DFT results

Task: estimate the r2SCAN meta-GGA result for Ca2YW2O8(AsO4) (I41/a).
Answer: enthalpy of formation -2.8 eV atom⁻¹

Task: estimate the r2SCAN+rVV10 result for GaSbS3 (P21/c).
Answer: enthalpy of formation -0.5 eV atom⁻¹

Task: estimate the r2SCAN+rVV10 result for SrZrBi intermetallic (P4/nmm).
Answer: enthalpy of formation -0.7 eV atom⁻¹

Q: What does r2SCAN meta-GGA give for YRh3Sn2 intermetallic (P6mm)?
A: The enthalpy of formation is -0.7 eV atom⁻¹.